Simulation summary

When Al on Si's site near the interface of nitrided SiO2 on the polar faces of 4H-SiC (4H-SiC (0001) Si-face/SiO2 after nitridation, interface 1, 5.8 Å into the 4H-SiC) is calculated with TASK (remark: one site in one model; shallow levels aren't counted), the lowest-formation-energy charge state with the Fermi level at the valence band edge of 4H-SiC is 0.00 e and the stable charge state at the CBM of 4H-SiC is -1 e.